Calculated properties

formula & symmetry & case & theory & remark & result \\
\hline
NbRh$_4$Al & F-43m & in the NbCo$_4$Al lattice & PBEsol & - & bulk modulus B$_0$ 636 GPa \\
Sr$_2$MnO$_3$ & C2/c & ε$_{biax}$ = +1% in the (001) plane & PBEsol & not the ground state & mean atomic volume 15 A^3/atom \\
NbOBrI$_2$ & C2/m & at 2 GPa & HSE06+D3 & - & longest Nb–X distance (X = first-shell neighbor) 1.909 Å; volume strain ε$_V$ -11.14 % \\
Mo3Al2C & P4132 & -1.6% uniaxial strain along [111] & r2SCAN & - & average DOS within approximately ±0.4 eV of the Fermi level 0.618 states/eV per atom; strain energy 3.308 meV atom⁻¹; uniaxial normal stress (compression negative) -5.179 GPa \\
CdSnS & P3m1 & ε$_{biax}$ = +2.4% in the (0001) plane & CHGNet 0.3.0 (machine-learned potential) & - & strain energy 1.914 meV atom⁻¹; average in-plane stress (tensile positive) 0.481 GPa \\
Mo$_2$CrRuN$_4$ & P3m1 & P3m1 ordering, 4% unlike pairs & PBEsol+DMFT & - & highest long-lived on-site d-electron moment in the paramagnetic (PM) phase 1.274 Bohr magnetons; largest unscreened (instantaneous) d-shell local moment 2.189 Bohr magnetons; quasiparticle mass renormalization 1.897 \\
Na$_2$LiBi$_3$ZrS$_8$ & C2/m & - & HSE06 & - & mean distance d$_{avg}$ of the 6 nearest atoms from the Li site 2.838 Å \\
K$_2$CuAuI$_6$ & I4/mmm & - & PBEsol & - & formation energy -0.8 eV per atom \\
Sr5CaO6 & C2/m & -3% biaxial strain in the (010) plane & r2SCAN & - & calculated band-gap energy 3.6 eV \\
ordered HgSnS$_{0.5}$Te$_{1.5}$ & Pmmm & - & rSCAN & - & average DOS within approximately ±0.2 eV of the Fermi level 0.347 states/eV per atom \\
Mn2Pd3Ag4Au2 & C2/m & spins ferromagnetic & HSE06 & - & formation energy -0.3 eV per atom \\
BiInTe$_3$ & R3m & - & r2SCAN+D3(BJ) & - & mean atomic volume 33 A^3/atom \\
Mn$_5$PtCo$_6$ & Cmmm & - & MACE-MPA-0 (machine-learned potential) & - & frequency of the lowest Γ-point optical mode (negative values denote imaginary frequencies) 74.27 cm-1 \\
Ta$_3$B$_4$ & Immm & - & rSCAN & - & average DOS within approximately ±0.2 eV of the Fermi level 0.251 states/eV per atom \\
Fe2CoAl2Ga2 & Fmmm & -3% biaxial strain in the (001) plane & PET-OMAD-S (machine-learned potential) & - & strain energy 29.38 meV atom⁻¹; average in-plane stress (tensile positive) -12.98 GPa \\
Ba$_2$Bi$_2$O$_5$ & P2$_1$/c & at 3 GPa & PBEsol & - & harmonic average of the effective mass of holes over crystal directions 1.341 m0 \\